Simulation summary

At the r²SCAN (on a learned potential's structures, which DFT didn't relax again where its forces were small, with any size correction from that potential's own relaxations) level, Na2CdO2 (space group No. 60) (ion: Na, by: vacancy, directions: 1) shows an Em(V_Na) of 0.18 eV.